Simulation summary

[r2SCAN+rVV10] SrTiB2O6 in #148: magnetic moment = 0.00 Bohr magnetons per atom
[r2SCAN] ThZnN2(112) in #62: adsorption energy of intact CH4 (r²SCAN) = -0.21 eV
[r2SCAN-L] Ni4Zr7As8 in #6: ΔH_f = -0.95 eV/atom
[r2SCAN] Na2Si2O5 in #56: ΔH_f = -2.71 eV/atom; vs lab value: Na2Si2O5 (phase not stated): formation enthalpy = -587.28 kcal/mol (298 K, unstable crystalline form)
[r2SCAN] Pd7Fe2 in #12: modulus of rigidity (G) = 59 GPa, Young's modulus = 159 GPa
[r2SCAN, at 300 K with vibrations] Al4Ag3Ta4C2 in #164: r2SCAN volume at 300 K including vibrational effects = 15.45 Å³ per atom
[r2SCAN+rVV10] NaSbTe2 in P-3m1, (01-11) surface: specific surface energy = 0.40 J/m^2
[PBEsol] Cr4ZrN5 in I4/m, (112) surface: workfunction = 3.90 eV
[r2SCAN+rVV10] Cd4AuAlB4F28 in #2: volumetric mass density = 4.64 g/cm³, energy relative to competing phases = 45 meV atom⁻¹, crystal binding energy relative to isolated atoms = 4.27 eV/atom
[r2SCAN] double perovskite MoMgBa2O6: volumetric mass density = 6.14 g/cm³, energy relative to competing phases = -38 meV atom⁻¹, crystal binding energy relative to isolated atoms = 5.74 eV/atom
[r2SCAN] In6Pd5Ni13N4 in #123, V_N^{×}, in the nitrogen-rich limit: defect formation enthalpy ΔH_f = 0.45 eV
[r2SCAN+rVV10] Ba2TeSe in #166: volumetric mass density = 5.06 g/cm³, energy relative to competing phases = 12 meV atom⁻¹, crystal binding energy relative to isolated atoms = 4.66 eV/atom